Calculated properties

Cl_O in amorphous In-Ga-Zn-O (In:Ga:Zn = 3:2:1), at an O site originally bonded to Ga at 1.84 Å, In at 2.08 Å, In at 2.11 Å | r2SCAN (remark: a learned potential made the glass; not checked against measurements; one site in one model; the ion has left its site, so it's more like an interstitial near a neutral vacancy; in a larger cell the conduction band may take its electrons) | (+/−) level's depth below the conduction band minimum -1.25 eV
low-density a-InGaZnO4 containing one V_O, ρ = 4.75 g cm⁻³, 168-atom sample no. 6 | HSE06 (remark: a learned potential made the glass; not checked against measurements; the RPA puts such levels lower in energy) | defect level +2/0 below EC (positive = below the CBM), with each charge state at its minimum-energy site 0.15 eV
interstitial H in amorphous In-Ga-Zn oxide (In:Ga:Zn = 4:2:3), 168-atom sample no. 3 | HSE06 (remark: a learned potential made the glass; not checked against measurements; the RPA puts such levels lower in energy) | +1/-1 charge-state transition level measured downward from the CBM (each charge at its preferred site, non-hydride configurations excluded at -1) -0.62 eV | defect level +1/-1 below EC (positive = below the CBM), with each charge state at its minimum-energy site -0.33 eV
O_i defect in amorphous In-Ga oxide, cation ratio In:Ga = 1:2, at a site where it rests at charge 0 as a peroxide ion, with O bonded to Ga at 1.91 Å, Ga at 1.94 Å, and O bonded to Ga at 1.99 Å, Ga at 2.03 Å | HISS (remark: a learned potential made the glass; not checked against measurements, and a related check on crystals missed; a single hole may be bound too weakly; one site in one model) | (0/−) level's depth below the conduction band minimum 0.88 eV | (−/2−) level's depth below the conduction band minimum 1.93 eV | (0/−) level relative to the valence band maximum 3.08 eV | (−/2−) level relative to the valence band maximum 2.02 eV
h-BN (monolayer, free-standing), defect: CH3_N | r²SCAN+rVV10 (remark: the same atoms are lower as another defect; one charge is never the lowest in HSE06 (negative U); the conduction band edge is a weakly bound state; such values missed their lab check) | (0/−) level's depth below the conduction band minimum -0.66 eV
substitutional N at the O site in amorphous Ga2O3, at an O site originally bonded to Ga at 1.86 Å, Ga at 1.89 Å, Ga at 1.96 Å | r2SCAN (remark: a learned potential made the glass; not checked against measurements, and a related check on crystals missed; the RPA puts such levels lower in energy; one site in one model) | (+/−) level's depth below the conduction band minimum 1.59 eV
O_i in a-In-Ga-Zn-O (In:Ga:Zn = 2:1:3), at a site where it rests at charge 0 as a peroxide ion, with O bonded to Zn at 1.90 Å, Zn at 2.05 Å, and O bonded to Zn at 2.08 Å, Zn at 2.12 Å, In at 2.14 Å | HSE06 (remark: a learned potential made the glass; not checked against measurements, and a related check on crystals missed; the RPA puts such levels lower in energy; one site in one model) | (0/2−) level's depth below the conduction band minimum 0.98 eV
interstitial O in amorphous In2O3, at a site where it rests at charge 0 as a peroxide ion, with O bonded to In at 2.23 Å, In at 2.31 Å, In at 2.49 Å, and O bonded to In at 2.16 Å, In at 2.43 Å | r2SCAN (remark: a learned potential made the glass; not checked against measurements, and a related check on crystals missed; a single hole may be bound too weakly; one site in one model) | (0/−) level's depth below the conduction band minimum 0.11 eV | (−/2−) level's depth below the conduction band minimum 0.39 eV | (0/−) level relative to the valence band maximum 0.89 eV | (−/2−) level relative to the valence band maximum 0.60 eV
N_O in amorphous In-Ga-Zn-O (In:Ga:Zn = 3:1:1), at an O site originally bonded to In at 2.03 Å, In at 2.06 Å, In at 2.09 Å | HSE06 (remark: a learned potential made the glass; not checked against measurements, and a related check on crystals missed; a single hole may be bound too weakly; one site in one model) | (+/0) level's depth below the conduction band minimum 0.09 eV | (0/−) level's depth below the conduction band minimum 0.26 eV | (+/0) level relative to the valence band maximum 2.03 eV | (0/−) level relative to the valence band maximum 1.86 eV
interstitial H in amorphous In-Zn oxide (In:Zn = 1:3), 153-atom sample no. 4 | HSE06 (relaxed in HSE06) (remark: a learned potential made the glass; not checked against measurements; the RPA puts such levels lower in energy) | +1/-1 charge-state transition level measured downward from the CBM (each charge at its preferred site, non-hydride configurations excluded at -1) -0.98 eV | defect level +1/-1 below EC (positive = below the CBM), with each charge state at its minimum-energy site -0.96 eV
Cl on O's site in amorphous In-Zn oxide (In:Zn = 2:1), at an O site originally bonded to Zn at 2.07 Å, Zn at 2.10 Å, In at 2.17 Å, In at 2.32 Å | HSE06 (remark: a learned potential made the glass; not checked against measurements; one site in one model; includes a lasting rearrangement of the glass) | (+/−) level's depth below the conduction band minimum -1.63 eV
V_O defect in amorphous In-Ga-Zn oxide, In/Ga/Zn = 1/2/1, 171-atom sample no. 7 | r2SCAN (remark: a learned potential made the glass; not checked against measurements; the RPA puts such levels lower in energy) | defect level +2/0 below EC (positive = below the CBM), with each charge state at its minimum-energy site -0.39 eV
O-site Cl in amorphous In-Ga mixed oxide ([In]:[Ga] = 1:5), at an O site originally bonded to Ga at 1.87 Å, Ga at 1.91 Å, Ga at 1.92 Å | r2SCAN (remark: a learned potential made the glass; not checked against measurements; one site in one model; in a larger cell the conduction band may take its electrons) | (+/−) level's depth below the conduction band minimum -1.13 eV
O_i in a-In-Ga-Zn-O (In:Ga:Zn = 1:1:2), at a site where it rests at charge 0 as a peroxide ion, with O bonded to Ga at 2.14 Å, Zn at 2.16 Å, In at 2.22 Å, and O bonded to Ga at 1.91 Å, Zn at 2.10 Å, Zn at 2.11 Å | DD-PBE0 (remark: a learned potential made the glass; not checked against measurements, and a related check on crystals missed; a single hole may be bound too weakly; one site in one model) | (0/−) level's depth below the conduction band minimum 0.88 eV | (−/2−) level's depth below the conduction band minimum 1.71 eV | (0/−) level relative to the valence band maximum 2.50 eV | (−/2−) level relative to the valence band maximum 1.68 eV
N on O's site in amorphous In-Ga-Zn oxide (In:Ga:Zn = 2:3:1), at an O site originally bonded to Ga at 1.87 Å, In at 2.12 Å, In at 2.14 Å | DD-PBE0 (remark: a learned potential made the glass; not checked against measurements, and a related check on crystals missed; a single hole may be bound too weakly; one site in one model) | (+/0) level's depth below the conduction band minimum 1.10 eV | (0/−) level's depth below the conduction band minimum 1.18 eV | (+/0) level relative to the valence band maximum 2.58 eV | (0/−) level relative to the valence band maximum 2.50 eV
N on O's site in amorphous In-Ga-Zn oxide (In:Ga:Zn = 3:1:2), at an O site originally bonded to In at 2.08 Å, In at 2.09 Å, In at 2.12 Å | HISS (remark: a learned potential made the glass; not checked against measurements, and a related check on crystals missed; a single hole may be bound too weakly; one site in one model) | (+/0) level's depth below the conduction band minimum 1.63 eV | (0/−) level's depth below the conduction band minimum 0.41 eV | (+/0) level relative to the valence band maximum 1.41 eV | (0/−) level relative to the valence band maximum 2.64 eV